DFT results

Q: What does r²SCAN give for La-site Y (7-fold site) in Ti₂La₂SiO₉ in C2/m, No. 12 (1 in 4)?
A: The calculated widest band gap in the vicinity of the Fermi level is 3.120 eV and the calculated energy separation between the highest filled and lowest empty states is 3.120 eV.

Q: What does GGA-PBEsol give for the (001) surface of MnP in Pnma (8.7 Å film)?
A: The magnetic moment per atom is 0.8 Bohr magnetons per atom.

Q: What does HSE06 give for a two-dimensional (2D) nanosheet of ordered Mg₀.₅Cd₀.₅Cl₂ in C2/m, No. 12 (2 layers)?
A: The EA is 3.3 eV.

Q: What does LDA give for O-site F in sinoite (Si₂N₂O) (1 in 6)?
A: The total spin moment m_s of the cell is 0.973 μ_B and the maximum local spin moment is 0.208 μ_B.

Task: estimate the GGA-PBE result for the (110) facet of zinc-blende BiIn (4.8 Å film).
Answer: EA 3.7 eV

Task: estimate the GGA-PBE result for CdZnHg₄Te₆ in C2, No. 5.
Answer: mean Cd–neighbor distance (4 nearest neighbors) 2.893 angstrom

Q: What does GGA-PBEsol give for MnCoS2 in P-3m1?
A: The lattice constant a is 3.269 angstrom, the c is 5.345 angstrom, the ρ is 5.974 g/cm3, the mean NN distance is 2.294 angstrom and the mean S–neighbor distance (6 nearest neighbors) is 2.313 angstrom.

Q: What does r²SCAN give for a neutral Ge-on-Se antisite (next to 1 Ge and 2 Sn) in Sn2GeSe6 in C2/m (27-atom cell, from the pure elements) (remark: doubtful: it includes the strain energy of another functional's geometry)?
A: The defect formation enthalpy ΔH_f is 1.0 eV.

Q: What does PBE+D3(BJ) give for a sheet of WSSe in Cm (1 layer)?
A: The ionization potential is 5.3 eV.

Task: estimate the HSE06@PBE result for the (112̄0) facet of ordered AlAs₀.₅P₀.₅ in P3m1, No. 156 (9.9 Å film).
Answer: calculated band-gap energy 2.4 eV

Task: estimate the GGA-PBE result for the (111) surface of AuCu3-type YIn3 in Pm-3m (5.3 Å film).
Answer: WF 3.5 eV

Q: What does GGA-PBEsol give for Ta-site vanadium in a sheet of WTaS₄ (1 in 6)?
A: The lattice constant a is 3.217 angstrom, the unit cell dimension b is 5.588 angstrom, the vertical height h between the lowest and highest atoms is 3.127 angstrom, the doped-site bond distance d_avg, averaged over the 6 nearest neighbours is 2.353 angstrom and the relative variation of the area per atom is -0.875 %.

Task: estimate the PET-MAD-S 1.6 (machine-learned potential) result for Zn5SSe4 in I-4m2.
Answer: formation energy -0.9 eV per atom

Task: estimate the LDA result for a two-dimensional (2D) nanosheet of ordered ScSbSe₀.₅S₁.₅Te (remark: doubtful: it includes the strain energy of another functional's geometry).
Answer: enthalpy of mixing from the two-dimensional end members ScSbSe₂Te and ScSbS₂Te of the same structure type -16.05 meV atom⁻¹

Q: What does r²SCAN give for Ba₆N₂AsP in Fm3̄m, No. 225 (remark: doubtful: the gap is so narrow that the bands may be inverted)?
A: The electron effective mass is 0.29 mₑ.

Q: What does LDA give for NiRu in R3̄m, No. 166 (under -0.8% of biaxial strain in the (0001) plane ({111} on the underlying cubic axes))?
A: The lattice constant a is 2.549 angstrom and the c is 12.41 angstrom.